When the [MnF2(OH)(H2O)]⁻ anion in water (distorted tetrahedral, sextet) is calculated with ωB97M-V/SMD//B3LYP-D4 with no outer waters, the E_HOMO is -8.645 eV, the lowest virtual orbital energy εL (possibly a diffuse state) is 0.706 eV, the ΔG_solv (implicit solvent) is -338.7 kJ/mol and the dipole moment in the center-of-mass frame is 8.69 D. We ran ωB97M-V/SMD//B3LYP-D4 with no outer waters on [Ni(C6H5O7)(OH)(H2O)2]2− in water (octahedral, triplet, ligand bound by 1 alcohol OH and 2 carboxyl O, protonated at coordinated alcohol O; ligand, in any protonation state: citrate) and found that its E_HOMO is -9.007 eV, its lowest virtual orbital energy εL (possibly a diffuse state) is 0.807 eV, its ΔG_solv (implicit solvent) is -837.4 kJ/mol and its dipole moment in the center-of-mass frame is 10.91 D. We ran ωB97M-V/SMD//B3LYP-D4 with no outer waters on aqueous [Co(CO3)(H2O)4] (distorted octahedral, quartet, ligand bound by 2 O; ligand, in any protonation state: carbonate) and found that its E_HOMO is -8.821 eV, its lowest virtual orbital energy εL (possibly a diffuse state) is 0.504 eV, its ΔG_solv (implicit solvent) is -355.3 kJ/mol and its total dipole moment is 25.47 D. We ran ωB97M-V/SMD//B3LYP-D4 with no outer waters on aqueous [Au(C2H8N2)(H2O)2]³⁺ (square planar, singlet, ligand bound by 2 amine N; ligand, in any protonation state: ethylenediamine) and found that its E_HOMO is -12.817 eV, its lowest virtual orbital energy εL (possibly a diffuse state) is -2.295 eV, its ΔG_solv (implicit solvent) is -1953.5 kJ/mol and its dipole moment in the center-of-mass frame is 1.33 D. We ran ωB97M-V/SMD//B3LYP-D4 with no outer waters on [Ge(C2O4)(OH)2(H2O)2](aq) (octahedral, singlet, ligand bound by 2 carboxyl O; ligand, in any protonation state: oxalate) and found that its E_HOMO is -10.462 eV, its lowest virtual orbital energy εL (possibly a diffuse state) is 0.455 eV, its ΔG_solv (implicit solvent) is -249.8 kJ/mol and its total dipole moment is 21.72 D. We ran ωB97M-V/SMD//B3LYP-D4 with no outer waters on aqueous [MoO3F(OH)]²⁻ (distorted trigonal bipyramidal, singlet) and found that its E_HOMO is -9.739 eV, its lowest virtual orbital energy εL (possibly a diffuse state) is 0.994 eV, its ΔG_solv (implicit solvent) is -905.9 kJ/mol and its dipole moment in the center-of-mass frame is 1.94 D. We ran ωB97M-V/SMD//B3LYP-D4 with no outer waters on [WO2(H3SiO4)2(H2O)2](aq) (distorted octahedral, singlet, ligand bound by 2 O, protonated at O ×6; ligand, in any protonation state: silicate) and found that its E_HOMO is -10.719 eV, its lowest virtual orbital energy εL (possibly a diffuse state) is 0.455 eV, its ΔG_solv (implicit solvent) is -231.3 kJ/mol and its total dipole moment is 23.39 D. When [AlF(H2O)5]²⁺ in aqueous solution (octahedral, singlet) is calculated with ωB97M-V/SMD//B3LYP-D4 with no outer waters, the E_HOMO is -12.737 eV, the lowest virtual orbital energy εL (possibly a diffuse state) is 0.251 eV, the ΔG_solv (implicit solvent) is -1036.5 kJ/mol and the dipole moment in the center-of-mass frame is 12.92 D. We ran ωB97M-V/SMD//B3LYP-D4 with no outer waters on [Ti(C2H3O2)(OH)3(H2O)](aq) (distorted octahedral, singlet, ligand bound by 2 carboxyl O; ligand, in any protonation state: acetate) and found that its E_HOMO is -11.030 eV, its lowest virtual orbital energy εL (possibly a diffuse state) is 0.478 eV, its ΔG_solv (implicit solvent) is -110.3 kJ/mol and its total dipole moment is 7.56 D. We ran ωB97M-V/SMD//B3LYP-D4 with no outer waters on [Cu(NO3)(OH)(H2O)3](aq) (square pyramidal, doublet, ligand bound by 1 O; ligand, in any protonation state: nitrate) and found that its E_HOMO is -10.114 eV, its lowest virtual orbital energy εL (possibly a diffuse state) is -0.394 eV, its ΔG_solv (implicit solvent) is -166.1 kJ/mol and its total dipole moment is 12.13 D. When [Fe(C2H9N2)(OH)(H2O)4]³⁺ in aqueous solution (octahedral, sextet, ligand bound by 1 amine N, protonated at amine N; ligand, in any protonation state: ethylenediamine) is calculated with ωB97M-V/SMD//B3LYP-D4 with no outer waters, the E_HOMO is -10.994 eV, the lowest virtual orbital energy εL (possibly a diffuse state) is -1.636 eV, the ΔG_solv (implicit solvent) is -1748.9 kJ/mol and the dipole moment in the center-of-mass frame is 4.62 D. When aqueous [MoOF3(H2O)2] (distorted octahedral, doublet) is calculated with ωB97M-V/SMD//B3LYP-D4 with no outer waters, the E_HOMO is -9.216 eV, the lowest virtual orbital energy εL (possibly a diffuse state) is -0.089 eV, the ΔG_solv (implicit solvent) is -144.0 kJ/mol and the total dipole moment is 12.85 D.